Relaxed structures from a DFT study of the step MoO2Cl2 → MoO2Cl* + Cl* on bare Cu(111)

They can include metastable forms, forms that only their symmetry keeps from distorting, and reference structures, such as a clean host or a free molecule. Many lattices were held, and may come from another functional. Learned potentials proposed many of the starting structures, and made any amorphous part.

A slab (2 Cl, 64 Cu, 1 Mo and 2 O atoms), relaxed in r2SCAN+rVV10 with the first 32 atoms held:
69
Lattice="10.07 0 0 -5.035 8.7209 0 0 0 20" pbc="T T F"
Cu 0 1.454 4.75
Cu 2.518 1.454 4.75
Cu 5.035 1.454 4.75
Cu 7.553 1.454 4.75
Cu -1.259 3.634 4.75
Cu 1.259 3.634 4.75
Cu 3.776 3.634 4.75
Cu 6.294 3.634 4.75
Cu -2.517 5.814 4.75
Cu 0 5.814 4.75
Cu 2.517 5.814 4.75
Cu 5.035 5.814 4.75
Cu -3.776 7.994 4.75
Cu -1.259 7.994 4.75
Cu 1.259 7.994 4.75
Cu 3.776 7.994 4.75
Cu 1.259 0.727 6.806
Cu 3.776 0.727 6.806
Cu 6.294 0.727 6.806
Cu 8.811 0.727 6.806
Cu 0 2.907 6.806
Cu 2.517 2.907 6.806
Cu 5.035 2.907 6.806
Cu 7.552 2.907 6.806
Cu -1.259 5.087 6.806
Cu 1.259 5.087 6.806
Cu 3.776 5.087 6.806
Cu 6.294 5.087 6.806
Cu -2.518 7.267 6.806
Cu 0 7.267 6.806
Cu 2.518 7.267 6.806
Cu 5.035 7.267 6.806
Cu 2.49 0.014 8.836
Cu 5.005 0.014 8.83
Cu 10.044 0.008 8.842
Cu 1.235 2.199 8.835
Cu -1.287 6.557 8.836
Cu 3.737 6.552 8.834
Cu 6.266 6.559 8.821
Cu 7.525 0.031 8.871
Cu 3.745 2.213 8.854
Cu 6.271 2.202 8.861
Cu 8.778 2.2 8.86
Cu -0.044 4.37 8.863
Cu 2.509 4.391 8.886
Cu 5.016 4.361 8.861
Cu 7.522 4.373 8.86
Cu 1.25 6.545 8.856
Cu 4.977 1.435 10.835
Cu 1.216 3.64 10.844
Cu 5.033 5.874 10.824
Cu 7.513 1.429 10.918
Cu -0.006 1.46 10.852
Cu 2.467 1.453 10.86
Cu -1.255 3.681 10.924
Cu 6.248 3.68 10.907
Cu -2.549 5.873 10.856
Cu -0.055 5.852 10.851
Cu -3.811 8.023 10.881
Cu -1.308 8.016 10.871
Cu 1.194 8.023 10.854
Cu 3.762 8.026 10.863
Cu 3.735 3.606 10.955
Cu 2.439 5.879 10.983
Cl 7.535 2.9 12.746
O 3.942 3.568 13.009
Mo 4.126 5.295 13.037
O 2.562 6.038 13.06
Cl 5.602 6.097 14.549

A slab (2 Cl, 64 Cu, 1 Mo and 2 O atoms), relaxed in rev-vdW-DF2 with the first 32 atoms held:
69
Lattice="10.07 0 0 -5.035 8.7209 0 0 0 20" pbc="T T F"
Cu 0 1.454 4.75
Cu 2.518 1.454 4.75
Cu 5.035 1.454 4.75
Cu 7.553 1.454 4.75
Cu -1.259 3.634 4.75
Cu 1.259 3.634 4.75
Cu 3.776 3.634 4.75
Cu 6.294 3.634 4.75
Cu -2.517 5.814 4.75
Cu 0 5.814 4.75
Cu 2.517 5.814 4.75
Cu 5.035 5.814 4.75
Cu -3.776 7.994 4.75
Cu -1.259 7.994 4.75
Cu 1.259 7.994 4.75
Cu 3.776 7.994 4.75
Cu 1.259 0.727 6.806
Cu 3.776 0.727 6.806
Cu 6.294 0.727 6.806
Cu 8.811 0.727 6.806
Cu 0 2.907 6.806
Cu 2.517 2.907 6.806
Cu 5.035 2.907 6.806
Cu 7.552 2.907 6.806
Cu -1.259 5.087 6.806
Cu 1.259 5.087 6.806
Cu 3.776 5.087 6.806
Cu 6.294 5.087 6.806
Cu -2.518 7.267 6.806
Cu 0 7.267 6.806
Cu 2.518 7.267 6.806
Cu 5.035 7.267 6.806
Cu 2.487 0.015 8.873
Cu 5.004 0.015 8.866
Cu 7.524 0.033 8.909
Cu 10.042 0.011 8.878
Cu 1.232 2.201 8.87
Cu 3.744 2.214 8.893
Cu 6.27 2.203 8.899
Cu 8.777 2.202 8.897
Cu -0.044 4.372 8.901
Cu 2.506 4.391 8.922
Cu 5.014 4.363 8.899
Cu 7.521 4.374 8.898
Cu 1.248 6.548 8.893
Cu -1.288 6.559 8.872
Cu 3.738 6.554 8.868
Cu 6.262 6.559 8.858
Cu 4.978 1.441 10.911
Cu -0.009 1.463 10.928
Cu 2.468 1.457 10.939
Cu 1.218 3.645 10.923
Cu -2.551 5.871 10.93
Cu -0.053 5.852 10.929
Cu 5.028 5.87 10.9
Cu 1.198 8.023 10.93
Cu 3.76 8.024 10.937
Cu 7.514 1.434 10.995
Cu 3.733 3.615 11.04
Cu -1.258 3.68 11.002
Cu 6.247 3.678 10.983
Cu -3.813 8.023 10.962
Cu -1.307 8.018 10.952
Cu 2.444 5.874 11.057
Cl 7.54 2.899 12.848
Mo 4.123 5.305 13.146
O 3.937 3.572 13.152
O 2.558 6.061 13.189
Cl 5.631 6.123 14.625

A slab (2 Cl, 64 Cu, 1 Mo and 2 O atoms), relaxed in PBEsol with the first 32 atoms held:
69
Lattice="10.07 0 0 -5.035 8.7209 0 0 0 20" pbc="T T F"
Cu 0 1.454 4.75
Cu 2.518 1.454 4.75
Cu 5.035 1.454 4.75
Cu 7.553 1.454 4.75
Cu -1.259 3.634 4.75
Cu 1.259 3.634 4.75
Cu 3.776 3.634 4.75
Cu 6.294 3.634 4.75
Cu -2.517 5.814 4.75
Cu 0 5.814 4.75
Cu 2.517 5.814 4.75
Cu 5.035 5.814 4.75
Cu -3.776 7.994 4.75
Cu -1.259 7.994 4.75
Cu 1.259 7.994 4.75
Cu 3.776 7.994 4.75
Cu 1.259 0.727 6.806
Cu 3.776 0.727 6.806
Cu 6.294 0.727 6.806
Cu 8.811 0.727 6.806
Cu 0 2.907 6.806
Cu 2.517 2.907 6.806
Cu 5.035 2.907 6.806
Cu 7.552 2.907 6.806
Cu -1.259 5.087 6.806
Cu 1.259 5.087 6.806
Cu 3.776 5.087 6.806
Cu 6.294 5.087 6.806
Cu -2.518 7.267 6.806
Cu 0 7.267 6.806
Cu 2.518 7.267 6.806
Cu 5.035 7.267 6.806
Cu 2.488 0.015 8.837
Cu 5.005 0.015 8.831
Cu 10.042 0.009 8.844
Cu 1.234 2.2 8.836
Cu -1.287 6.557 8.836
Cu 3.738 6.552 8.838
Cu 6.265 6.559 8.824
Cu 7.525 0.032 8.874
Cu 3.745 2.215 8.859
Cu 6.27 2.204 8.866
Cu 8.777 2.201 8.861
Cu -0.044 4.37 8.865
Cu 2.51 4.392 8.889
Cu 5.016 4.361 8.87
Cu 7.52 4.373 8.864
Cu 1.25 6.545 8.857
Cu 4.978 1.436 10.841
Cu 1.216 3.642 10.848
Cu 5.035 5.874 10.838
Cu 7.514 1.429 10.925
Cu -0.008 1.461 10.853
Cu 2.467 1.454 10.861
Cu -1.256 3.68 10.93
Cu 6.246 3.681 10.927
Cu -2.549 5.873 10.859
Cu -0.055 5.853 10.852
Cu -3.811 8.023 10.884
Cu -1.308 8.017 10.871
Cu 1.195 8.023 10.855
Cu 3.762 8.023 10.869
Cu 3.735 3.607 10.976
Cu 2.44 5.879 10.99
Cl 7.549 2.894 12.725
O 3.915 3.57 13.028
Mo 4.101 5.297 13.041
O 2.532 6.034 13.058
Cl 5.53 6.09 14.585
